Simulation summary

KTaO3 (Pm-3m) (-1% biaxial strain in the (110) plane) was studied in LMBJ, where its me* equals 0.53 m0. When KTaO3 (Pm-3m) is measured, the electron mass is 0.5 m_e (density-of-states, degenerate n-type, Schottky barrier tunnelling).